Simulation summary

With rMGGAC, we obtain for a Bi_Si center in monoclinic SiWO5 (C2/c, No. 15) (1 in 4) a net μ_spin per cell of 1.002 μ_B and a largest atomic spin magnetic moment of 0.194 μ_B.
With M11, we obtain for a S_Br center in tetragonal Sr3AsClBr2 (P4/mmm, No. 123) (1 in 8) (remark: doubtful: the k-mesh, or the interpolation on it, may be too coarse) a theoretical largest E_g near the Fermi energy of 3.513 eV, a net μ_spin per cell of 1 μ_B and a largest atomic spin magnetic moment of 0.116 μ_B.
With r2SCAN meta-GGA, we obtain for trigonal ScRbGeBr6 (P312, No. 149) (remark: doubtful: it includes the strain energy of another functional's geometry) a formation enthalpy of -1.65 eV/atom.
Calculations on a neutral H_i center in hexagonal Cu3Pd (P6_3/mmc, No. 194) (24-atom cell, Pd-rich) with r2SCAN+rVV10 yield a formation energy of 0.20 eV.
Calculations on a Ge_Si center (5-fold site) in orthorhombic Rh4TiLa2Si3 (C222, No. 21) (1 in 9) with r2SCAN meta-GGA yield a unit-cell parameter a of 5.876 Å, a lattice parameter b of 5.877 Å, a unit cell dimension c of 10.42 Å, a ⟨d⟩ from the doped site to its 5 NNs of 2.503 Å and an atomic volume change ΔΩ/Ω_0 of 0.516 %.
With r2SCAN+D3(BJ)-ATM, we obtain for the (001) face of orthorhombic ZnSr (Pnma, No. 62) (9.3 Å film) a workfunction of 2.65 eV.
Calculations on the (110) surface of MgZn2Te3 (C2221) (17.7 Å film) with HISS (remark: doubtful: it includes the strain energy of another functional's geometry) yield an E_surf of 0.48 J/m2.
With HSE06 hybrid DFT, we obtain for MgGa2Se3Te (C2) a formation enthalpy of -0.83 eV/atom.
Calculations on a neutral Ir vacancy in Ti2Ir6B (Fm-3m) (36-atom cell) with HSE06 hybrid DFT yield a near-Fermi-level density of states (DOS, window half-width ≈ 0.4 eV) of 0.269 states/eV per atom.
With GGA-PBEsol, we obtain for an Al_Si center (5-fold site) in orthorhombic GaPt4Ca2Si3 (C222, No. 21) (1 in 9) a substitution energy of 0.09 eV.
Calculations on the (110) face of tetragonal Ru5NbTi4 (P4/mmm, No. 123) (4.3 Å film) with BLYP yield a workfunction of 3.68 eV.
With GGA-PBEsol, we obtain for monoclinic K2SCl6 (C2/m, No. 12) a formation enthalpy of -1.07 eV/atom.
Calculations on Sb substituting for Sn (next to 6 Te) in ZrSnS2Te2 (P3m1) (1 in 8) with r2SCAN meta-GGA (remark: doubtful: it includes the strain energy of another functional's geometry) yield a substitution energy of 0.42 eV.
With DFT-LDA, we obtain for H4MnSOCl2 (C2) a largest atomic spin magnetic moment of 4.779 μ_B.
With MS-B86bl, we obtain for rhombohedral AlCu5AgPt (R3m, No. 160) (remark: doubtful: it includes the strain energy of another functional's geometry) a formation enthalpy of -0.10 eV/atom.
Calculations on a two-dimensional crystal of monoclinic CaOCl (C2/m, No. 12) (1 layer) with HSE06+D3 yield a theoretical minimum direct band gap of 5.482 eV and a harmonic mean of the directional hole effective masses of 1.632 m₀.
Calculations on a neutral Pt vacancy (5-fold site) in Ca2Pt3PdSi4 (C222) (30-atom cell, from the pure elements) with GGA-PBEsol (remark: doubtful) yield a formation energy of 3.13 eV.
With SOGGA, we obtain for Fe substituting for Co in Pb2CoWO6 (C2/m) (1 in 4) (remark: not the ground state) a theoretical HOMO-LUMO gap of 0.000 eV.
Calculations on the (110) face of tetragonal NiTiHf2 (P4/mmm, No. 123) (8.8 Å film) with DFT-LDA yield a workfunction of 3.40 eV.
Calculations on the (110) face of tetragonal BaGeP2 (I-42d, No. 122) (5.1 Å film) with r2SCAN meta-GGA yield a theoretical minimum direct band gap of 1.662 eV.
Calculations on the (010) surface of In3Ga2P3Sb2 (Cm) (8.4 Å film) with r2SCAN meta-GGA yield an electron affinity χ of 3.87 eV.
With GGA-PBEsol, we obtain for a (11-20)-cut slab of MoScC2 (about 8 Å thick (on the ordered crystal's own axes)) a near-Fermi-level density of states (DOS, window half-width ≈ 0.2 eV) of 0.583 states/eV per atom.
With GGA-PBEsol, we obtain for orthorhombic GaBiO3 (Pmc2_1, No. 26) a bulk modulus K of 101 GPa.
Calculations on orthorhombic ordered Ba2PdTe0.5S0.5 (Imma, No. 74) with PET-OMAD-S+D3(BJ) (machine-learned potential) yield a cell volume per atom of 33.8 A^3/atom.
Calculations on a Li_Mg center in tetragonal AgLaMgCa (P4mm, No. 99) (1 in 8) with r2SCAN meta-GGA yield a near-Fermi-level density of states (DOS, window half-width ≈ 0.4 eV) of 0.817 states/eV per atom.
With GGA-PBEsol, we obtain for the (100) face of monoclinic Ag2Pd6Pt (C2/m, No. 12) (8.3 Å film) an E_surf of 1.73 J/m2.
Calculations on monoclinic Cr5W (C2/m, No. 12) with GGA-PBEsol yield a theoretical band-gap energy of 0.00 eV.
Calculations on a neutral Ta_Al center in hexagonal AlTa3B8 (P6/mmm, No. 191) (48-atom cell) with r2SCAN meta-GGA yield a mean radial shift ⟨Δr⟩ of the defect's first neighbours (negative if inward) of 0.023 Å and a maximum host-atom displacement Δr_max of 0.035 Å.
Calculations on a neutral Vac_Zr center (8-fold site) in tetragonal Zr2Sb (I4/mmm, No. 139) (30-atom cell, Zr-rich) with GGA-PBEsol yield a formation energy of 1.40 eV.
Calculations on the (11-20) face of trigonal Cu2CaS2 (P-3m1, No. 164) (3.8 Å film) with r2SCAN+D4 yield an E_surf of 0.73 J/m2.
Calculations on the (100) surface of α-TeO2 (P41212) (9.7 Å film) with DFT-LDA yield a VBM depth below vacuum of 6.01 eV.
With optB88-vdW, we obtain for an Ag_Pt center (site 2 of 3) in monoclinic Pt3CoTi4Si4 (Pm, No. 6) (1 in 6) a near-Fermi-level density of states (DOS, window half-width ≈ 0.4 eV) of 0.574 states/eV per atom.